PBEsol run on α-quartz SiO2(10-10) (7.6 vicinal silanols nm⁻²), band of the Si-O stretch of O bonded to Hf and Si (mixed with the bend of OH bonded to Hf and Si; one mode per cell) at the reacting site after the step O-H* + HfCl4 → O-HfCl3* + HCl, cell area 1.3 nm² (remark: not checked against measurements; the product may have lower forms) finished: IIR per cell (E ⊥ surface) = 160 km/mol
LAK on r²SCAN geometries run on amorphous gallium-zinc oxide (1:2 Ga:Zn), O atom (bonded to 1 Ga and 2 Zn; 2.01 Å from the defect) at interstitial H (charge +1; as a hydroxyl; nearest metals Ga at 2.4 Å, Zn at 2.5 Å, Zn at 2.6 Å, Zn at 2.8 Å and Ga at 2.9 Å) (remark: such values missed their lab check; a learned potential made the glass; includes a lasting rearrangement of the glass) finished: ¹⁷O quadrupole coupling C_Q (eQV_zz/h) = 3.89 MHz
r2SCAN run on amorphous gallium-zinc oxide (5:1 Ga:Zn), Ga atom (bonded to 6 O; to 5 O without the defect; 3.95 Å from the defect) at interstitial H (charge -1; as a hydroxyl; nearest metals Ga at 2.5 Å, Ga at 2.5 Å, Ga at 2.5 Å, Zn at 2.6 Å and Ga at 3.2 Å) (remark: not checked against measurements; a learned potential made the glass; metals trap two of the electrons; without the cell's charged background, about 0.2 eV higher per unit of positive charge; with the core hole its sign may differ) finished: Ga 1s XPS binding energy shift (initial-state approximation) referenced to the mean of all Ga sites in the defect-free film = -0.15 eV, initial-state Ga 1s core-level binding energy shift relative to the same atom in the defect-free structure = -0.08 eV
harmonic transition-state theory on RPBE//rev-vdW-DF2 run on Si3H8* → SiH3SiH2SiH2* + H* on the Si-terminated tetragonal MoSi2(112) surface with 4.0 PF3/nm² preadsorbed, surface cell area 1.24 nm² (remark: the surface itself rearranges; the layer rearranges into a lower form than its reference; an adsorbed state may be short-lived; the layer has a lower arrangement that the search missed; counts from the reactant's rearranged layer; the top may be too high, as its layer is in a higher form than the reactant's; the search may have missed a lower arrangement of the layer; the reactant is unbound in this method, so this means little) finished: log10 of the rate constant of the forward reaction in s⁻¹ at 200 °C = 7.2, log10 of the rate constant of the forward reaction in s⁻¹ at 300 °C = 8.0, log10 of the rate constant of the forward reaction in s⁻¹ at 400 °C = 8.5
RPBE//rev-vdW-DF2 run on the reaction SiI2N(C(CH3)(NCH(CH3)2))(CH(CH3)2)* → SiIN(C(CH3)(NCH(CH3)2))(CH(CH3)2)* + I* on Co/Si-terminated CoSi2(110) (remark: the saddle has no imaginary mode on a rigid slab) finished: barrier height from the adsorbed reactant to the transition state = 0.44 eV
r²SCAN on HSE06 geometries run on beta-Ga2O3 [C2/m], N on O's site next to S on O's site, charge 0, spin 1/2, on the O site with 3 Ga at a mean 1.91 Å and the O site with 3 Ga at a mean 1.87 Å, about C1 symmetry, nucleus: O with 3 Ga at 1.84 to 1.94 Å, 3.03 Å from the atom with the most spin (remark: this charge is never the stable one) finished: oxygen-17 quadrupole coupling constant (QCC) = 6.24 MHz, spin density integrated over the atom's Voronoi cell = 0.019 electrons
r²SCAN+rVV10//rev-vdW-DF2 run on HCHO* dissociation to HCO* and H* on the PhEt-covered Mo(110) surface (1.7 PhEt/nm²), 1.75 nm² cell, PhEt: ethylbenzene (remark: the same calculation in rev-vdW-DF2 missed its lab check on clean surfaces' barriers; the search may have missed a lower arrangement of the layer) finished: barrier height from the adsorbed reactant to the transition state = 0.41 eV, reverse barrier height, Eb,rev, from products at infinite separation on the surface = 0.96 eV
ωB97M-V/SMD//B3LYP-D4 with no outer waters run on reaction [Co(C3H2O4)(H2O)4]⁺ + C3H2O4²⁻ ⇌ [Co(C3H2O4)2(H2O)2]⁻ + 2 H2O in aqueous solution, ligand, in any protonation state: malonate (remark: this method missed its lab check; the method's mean absolute error on like measurements is 9.3 log units) finished: binding constant expressed as log10 K at 25 °C = 21.9, standard reaction free energy ΔG° at 25 °C = -125.2 kJ mol⁻¹
r2SCAN run on missing O atom near the interface of amorphous Y2O3 with amorphous SiO2, 1.7 Å from interface 1 in a-Y2O3, coordinated by 4 Y (remark: one site in one model; shallow levels aren't counted; a lower structure may be missing) finished: stable charge state q at EF = EV (amorphous Y2O3) = 2 e, charge state of lowest formation energy at the conduction band minimum of amorphous Y2O3 = 0.00 e
r2SCAN run on reconstructed NH2- and NH-terminated amorphous Si3N4 surface with 6.9 HCl/nm² added, recoil ejection of SiCl2 from the surface, SiCl2 recoiling as a unit along the outward normal, bound to the surface by 2 Si–N bonds, its Si initially 4.09 Å below the uppermost atom, 1.16 nm² supercell at 0 K (remark: not checked against measurements; a learned potential made the glass) finished: frozen-fragment dissociation energy for loss of neutral SiCl2 = 8.35 eV
r2SCAN run on amorphous indium-zinc oxide (1:2 In:Zn), 21 non-hydroxyl O atoms (those within 4 Å of the defect) at an O vacancy holding two H (charge +2; as one H on metal and a hydroxyl; the missing O was bonded to 2 In and 2 Zn; nearest metals Zn at 1.9 Å, In at 2.4 Å, Zn at 2.7 Å, In at 2.7 Å and Zn at 3.1 Å) (remark: not checked against measurements; a learned potential made the glass; without the cell's charged background, about 0.2 eV higher per unit of positive charge) finished: average initial-state O 1s core-level binding energy shift relative to the same atoms in the defect-free structure = 0.13 eV
transition-state theory with Eckart tunneling on r²SCAN-D4//ωB97X-D3(BJ) run on protonolysis reaction Zr(CH3O)2Cl2(g) + CH3OH(g) → Zr(CH3O)3Cl(g) + HCl(g) (remark: the same calculation in ωB97M-V missed its lab check on rates) finished: log10 of the high-pressure-limit rate constant (cm³ molecule⁻¹ s⁻¹) at 100 °C = -15.3, log10 of the high-pressure-limit rate constant (cm³ molecule⁻¹ s⁻¹) at 200 °C = -15.1, log10 of the high-pressure-limit rate constant (cm³ molecule⁻¹ s⁻¹) at 300 °C = -15.0, log10 of the high-pressure-limit rate constant (cm³ molecule⁻¹ s⁻¹) at 400 °C = -14.9
r2SCAN run on θ-tantalum nitride, V_{N}-mediated As_{N} diffusion, path: the lowest for long-range travel within one plane (remark: a doubtful electronic state; not checked against measurements) finished: barrier height for migration = 5.30 eV
PBEsol run on a 2-atom Zn cluster on bare β-Mo2N(001), lowest form found, unreacted with the surface (remark: the same calculation in r2SCAN+rVV10 missed its lab check) finished: binding energy per atom relative to isolated adatoms (positive = bound) = -0.26 eV, detachment energy of one atom to an isolated adatom = -0.52 eV, energy per atom relative to the bulk metal = 0.06 eV, cohesive energy per atom of the adsorbed cluster, including its bonding to the surface, vs. free atoms (positive = bound) = 1.52 eV
PBEsol on HSE06 geometries run on hexagonal La2O3 [P-3m1], Mn on La's site, charge 0, spin 2, about C1 symmetry, nucleus: La with 7 O at 2.36 to 2.75 Å, 4.03 Å from the atom with the most spin, mean of 2 alike (remark: hardly checked against measurements for such a metal; the isotropic part lacks core polarization) finished: A_iso(¹³⁹La) = 3.99 MHz, b(¹³⁹La) (A∥ = a_iso + 2b) = 0.64 MHz
HSE06 on r²SCAN geometries run on aluminum arsenide [#216], vacant Al site at the As-core 90° Shockley partial dislocation, Burgers vector 1/6⟨112⟩, line along ⟨110⟩, glide plane (111), core structure: glide set, with the double-period reconstruction, one defect per 16.1 Å of line (remark: the same calculation in r2SCAN missed its lab check in Si; includes the potential of a charged line, which depends on the cell) finished: binding energy to the dislocation (positive = attractive) for a mid-gap Fermi level, charge state -3 at the core and -2 in the bulk = 1.94 eV, binding energy to the dislocation in charge state -3 (positive = attractive) = 2.27 eV